- Ni15 Si4 Zn1 (P4/mmm, #123): r²SCAN Ni 3d projected DOS at the Fermi level (states/eV per Ni atom) 0.65, Zn 3d projected DOS at the Fermi level (states/eV per Zn atom) 0.014, Si 3p projected DOS at the Fermi level (states/eV per Si atom) 0.095
- Al1 Cr2 Ni9 (P4/mmm, #123): r²SCAN maximum ρλ over the transport axes 23.8 ×10⁻¹⁶ Ω m², transport spin polarization 19 %
- As4 Rb5 Ta1 Tl2 (Pnma, #62): r2SCAN+rVV10 shifted to the HSE06 gap refractive index along the a axis at 589 nm 3.15, index of refraction for b-polarized light (589 nm) 3.72, n (E ∥ c, λ = 589 nm) 3.50
- MgCu5Al2 (I41/amd): r²SCAN mean Bader charge on magnesium atoms 1.59 e, mean Bader charge on copper atoms -0.81 e, mean Bader charge on aluminum atoms 1.24 e
- F4 Sr1 Zn1 (P2_1/c, #14): r2SCAN shifted to the HSE06 gap static index of refraction (electronic only) 1.48, high-frequency dielectric constant ε_∞ 2.18, index of refraction n for 589 nm light 1.48, Δn(λ → ∞) 0.012, Δn(589 nm) 0.013, reciprocal dispersive power 98 [experimental value: F4 Sr1 Zn1 (I41/a): refractive index = 1.455 (at 589 nm, mean index of uniaxial crystal)]
- 4H-Cu (P6_3/mmc, #194): r²SCAN bare intraband plasma frequency ħω_p 8.90 eV, plasmonic FOM (−Re ε/Im ε) at 633 nm 0.97, opaque-surface solar absorptance α_sol 22 %, VLT (10 nm film) 32 %, hyperbolic spectral bandwidth Δ(ħω) 0.00 eV, mean imaginary part of the interband dielectric function from 800 to 2500 nm 3.8 [experimental value: Cu (Fm-3m): plasma energy = 8.7 eV (Drude fit with constant interband permittivity)]
- La1 Pd4 Sn3 Sr2 (P-4m2, #115): r²SCAN Im ε_inter at ħω = 0.5 eV 52, Im ε_inter at ħω = 0.75 eV 42, Im ε_inter at ħω = 1 eV 31, Im ε_inter at ħω = 1.25 eV 24, Im ε_inter at ħω = 1.5 eV 22, Im ε_inter at ħω = 2 eV 9.7
- Cs2 Np1 Pu2 Se6 (C2/m, #12): r2SCAN+rVV10 energy above hull (E_hull) 1 meV per atom, E_coh 4.51 eV atom⁻¹, crystallographic density D_x 6.17 g cm⁻³
- Al3 Hf3 Rh2 (P-62m, #189): r²SCAN reflectance (λ = 450 nm) 55 %, reflectance (λ = 550 nm) 59 %, reflectance (λ = 633 nm) 59 %, reflectance (λ = 650 nm) 59 %
- Al2 Cl8 Cs1 In1 (R-3, #148): r2SCAN+rVV10 effective mass of conduction electrons within the a–b plane 0.67 m₀, effective mass of electrons along the crystallographic c axis 0.95 m₀
- NaNi4(PO4)3 (Pnnm): r2SCAN+U effective mass of electrons along the crystallographic c axis 7.1 m₀, electron m* (∥ a) 9.8 m₀, effective mass of electrons along the crystallographic b axis 35 m₀
- LaAg5 (P6/mmm): r²SCAN bare intraband plasma frequency ħω_p 4.92 eV, minimum unscreened plasma energy over polarizations 4.34 eV, energy of the lowest-lying plasmon 7.92 eV, plasmonic FOM (−Re ε/Im ε) at 633 nm 0.97, opaque-surface solar absorptance α_sol 33 %, VLT (10 nm film) 39 %
- Ni3RuAl4 (P4/mmm): r²SCAN elastic shear modulus 96.2 GPa, Young modulus 246 GPa, Poisson coefficient 0.28, crystallographic density D_x 6.56 g cm⁻³, bulk modulus B 185 GPa, universal anisotropy index (5G_V/G_R + K_V/K_R − 6) 0.65
- Ca2NF (Fd-3m): r²SCAN average Bader volume per Ca atom 12.8 Å³, average Bader volume per N atom 19.3 Å³, average Bader volume per F atom 16.3 Å³
- Cr2 O5 (P2_12_12_1, #19): r2SCAN+U effective valence band density of states (300 K) 1.9e+20 cm⁻³, energy offset ΔE to the next same-spin valence band 0.00 eV, magnitude of the VBM offset between spin channels 1.06 eV
- H4 Mn1 N2 O4 S1 (Pccn, #56): r²SCAN S 3p electron count per atom (filled states) 1.2, centroid of the occupied S 3p PDOS (E_VBM = 0) -8.36 eV, O 2p electron count per atom (filled states) 5.0, centroid of the occupied O 2p PDOS (E_VBM = 0) -5.13 eV